Calculated properties

Task: estimate the HSE result for V_O defect in the interface region of a-Al₂O₃ on a-SiO₂ (interface 1, depth 4.4 Å into a-Al₂O₃, 3 aluminum neighbors) (remark: one site in one model; shallow levels aren't counted; a lower structure may be missing).
Answer: energetically favored charge state with the Fermi level at the top of the valence band of amorphous Al₂O₃ 2 e and charge state of lowest formation energy at the conduction band minimum of amorphous Al₂O₃ -2 e